In experiments on ZrS2 (P-3m1), the band gap is 1.82 eV. rev-vdW-DF2 predicts that ZrS2 (space group P63mc) has a theoretical Eg of 0.9 eV.

SevenNet-0 (machine-learned potential) predicts that Au4MnCu (space group P2/m) has an average volume per atom of 17 A^3/atom.